First-principles data

formula; symmetry; case; theory; remark; ΔEf [eV]
HfTiSi4; No. 51; neutral hydrogen in an interstitial position, 48-atom supercell, referenced to the pure elements; r2SCAN; -; 1.14
Pd3Au4Cu; No. 12; neutral gold vacancy (next to 4 Au, 3 Cu and 5 Pd), 32-atom supercell, referenced to the pure elements; MACE-MPA-0 (machine-learned potential); -; 1.20
Ti2Pt9In; P4/mmm; neutral Pt vacancy (site 2 of 4), 24-atom cell, from the pure elements; r2SCAN+SOC; -; 1.97
Ca2Pt6Si3; No. 157; neutral platinum vacancy (10-fold site), 33-atom supercell, referenced to the pure elements; r2SCAN+SOC; -; 1.52
Hf4CN3; No. 12; neutral hafnium vacancy (site 4 of 4), 48-atom supercell, referenced to the pure elements; r2SCAN+SOC; doubtful: it includes the strain energy of another functional's geometry; 4.99
Zn2Cr3AlSe8; No. 166; neutral zinc vacancy, 28-atom supercell, referenced to the pure elements; HSE06; doubtful: it includes the strain energy of another functional's geometry; 3.17
Bi2OS2; No. 36; neutral bismuth vacancy (4-fold site), 30-atom supercell, referenced to the pure elements; mBEEF; doubtful: it includes the strain energy of another functional's geometry; 3.12
CaAu6Si2; No. 123; neutral silicon on the gold site (8-fold site), 36-atom supercell, referenced to the pure elements; r2SCAN+SOC; -; 0.85
Hf3Zr3PdSb2; P31m; neutral Hf vacancy, 27-atom cell, from the pure elements; r2SCAN+rVV10; doubtful: it includes the strain energy of another functional's geometry; 2.65
Ba3CaAu; Pm-3m; neutral Ca vacancy, 35-atom cell, from the pure elements; HSE06; doubtful: it includes the strain energy of another functional's geometry; 0.43
Be17Zr2; No. 166; neutral beryllium vacancy (10-fold site), Be-rich environment, 38 atoms per supercell; r2SCAN; -; 2.09
NbWTi2O8; Cmm2; neutral Ti vacancy (site 2 of 2), 24-atom cell, from the pure elements; PBEsol; -; 3.52
CoNi3Ge2Si2; Amm2; neutral Si vacancy (10-fold site), 32-atom cell, from the pure elements; AM05; doubtful: it includes the strain energy of another functional's geometry; 2.58
Li2ReO3; No. 167; neutral lithium on the rhenium site, 48-atom supercell, referenced to the pure elements; r2SCAN; -; -3.65
LaIr2Al3; No. 63; neutral aluminum on the lanthanum site, 24-atom supercell, referenced to the pure elements; OFR2; doubtful: it includes the strain energy of another functional's geometry; 2.87
Hf2Zr2C3; No. 2; neutral carbon vacancy (next to 4 Hf and 2 Zr), 28-atom supercell, referenced to the pure elements; r2SCAN; -; 2.19
HfMo2N3; No. 182; neutral molybdenum vacancy (site 2 of 2), 36-atom supercell, referenced to the pure elements; r2SCAN; -; 0.37
HfCoSi; No. 62; neutral cobalt self-interstitial, 24-atom supercell, referenced to the pure elements; PET-OMat-S (machine-learned potential); -; 2.37
PdNi2Se2; C2/m; neutral Pd vacancy (site 1 of 3), 40-atom cell, from the pure elements; r2SCAN+rVV10; -; 0.76
SrCaTi2O6; I-42m; neutral Sr-on-Ca antisite, 40-atom cell, from the pure elements; LDA; doubtful: it includes the strain energy of another functional's geometry; -0.33
Cd3Hg2Te5; No. 8; neutral tellurium vacancy (next to 3 Cd and 1 Hg), 30-atom supercell, referenced to the pure elements; HSE06; -; 2.07
CeNi2Si2; I4/mmm; neutral Si vacancy, 25-atom cell, from the pure elements; r2SCAN+rVV10; -; 3.25
Pd2SnSe3; No. 147; neutral neon in an interstitial position, 36-atom supercell, referenced to the pure elements; mBEEF; doubtful: it includes the strain energy of another functional's geometry; 1.55
Mg2CoZn3; R-3m; neutral Mg vacancy, 24-atom cell, from the pure elements; r2SCAN; -; 1.83
NbTi3O8; Pmm2; neutral Ti vacancy (site 3 of 3), 24-atom cell, from the pure elements; r2SCAN+SOC; doubtful: it includes the strain energy of another functional's geometry; 10.87
InSbCl6; No. 149; neutral chlorine self-interstitial, 24-atom supercell, referenced to the pure elements; MACE-MPA-0+D3(BJ) (machine-learned potential); -; 0.10
Ti2Ni; No. 140; neutral nickel on the titanium site, Ni-rich environment, 24 atoms per supercell; HSE06; doubtful: it includes the strain energy of another functional's geometry; -0.64
NaSr2Ta3O9; No. 164; neutral sodium on the tantalum site (site 2 of 2), 30-atom supercell, referenced to the pure elements; BEEF-vdW; doubtful: it includes the strain energy of another functional's geometry; 0.14
Ba2AlTaO6; Fm-3m; neutral H interstitial, 40-atom cell, from the pure elements; MACE-MPA-0 (machine-learned potential); -; 1.11
NaSr3Be3B3O9F4; R3m; neutral F interstitial, 46-atom cell, from the pure elements; r2SCAN+D4; doubtful: it includes the strain energy of another functional's geometry; -0.64
Au2Ag; No. 139; neutral silver vacancy, Ag-rich environment, 27 atoms per supercell; PBEsol; doubtful; 0.78
Rh3PtGa2; P2/m; neutral Ga-on-Pt antisite, 24-atom cell, from the pure elements; MACE-MPA-0 (machine-learned potential); -; -1.14